With r2SCAN, we obtain for a rhombohedral F6GeYb(10-11) slab (R-3) (remark: perhaps lowered by a distortion) a surface formation energy of 0.5 J m⁻².

Calculations on a tetragonal BiCaClO2(1 0 7) slab (I4mm) with r2SCAN+rVV10 yield a surface formation energy of 0.6 J m⁻².

With r2SCAN, we obtain for the (107) surface of Ba2Ag6As5 (I4/mmm) a surface formation energy of 0.5 J m⁻².

With r2SCAN, we obtain for the (0001) surface of Ba3Sb2Te6 (R-3c) a surface formation energy of 0.2 J m⁻².

With r2SCAN, we obtain for a cubic CeN8Ti7(1 0 0) slab (Fm-3m) a surface formation energy of 1.2 J m⁻².

Calculations on a rhombohedral Ba7KSb3Te3(01-12) slab (R3) with r2SCAN+rVV10 (remark: perhaps lowered by a distortion) yield a surface formation energy of 0.6 J m⁻².

With r2SCAN, we obtain for a hexagonal Mo3N6Ti2(11-23) slab (P63/mcm) a surface formation energy of 1.8 J m⁻².

Calculations on a cubic Ag6Al8S15(1 1 1) slab (F23) with r2SCAN+rVV10 (remark: may be polar) yield a surface formation energy of 0.4 J m⁻².

With r2SCAN, we obtain for a tetragonal GaIr2O6(1 0 1) slab (P42/mnm) a surface formation energy of 1.9 J m⁻².

Calculations on a cubic NSm(1 0 0) slab (Fm-3m) with r2SCAN yield a surface formation energy of 1.0 J m⁻².

With r2SCAN, we obtain for the (0 0 1) surface of coesite (O2Si) (C2/c) (remark: may be polar) a surface formation energy of 2.2 J m⁻². As measured, O2Si (phase not stated) has a mean surface energy of 0.287 J/m² (surface free energy in vacuo).

Calculations on the (010) surface of Sc2SiSb (Cmcm) with PBEsol yield a surface formation energy of 0.5 J m⁻².

With r2SCAN, we obtain for an orthorhombic Ba3MoO9Y2(0 1 0) slab (Immm) a surface formation energy of 0.9 J m⁻².

With r2SCAN+rVV10, we obtain for the (110) surface of CuInI2 (I-42d) a surface formation energy of 0.2 J m⁻².

With r2SCAN, we obtain for the (211) surface of CsCl-type CoSi (Pm-3m) a surface formation energy of 1.3 J m⁻².

Calculations on a triclinic Ag15AlCd8Ge7MgSe32(1 0 -1) slab (P1) with r2SCAN yield a surface formation energy of 0.4 J m⁻².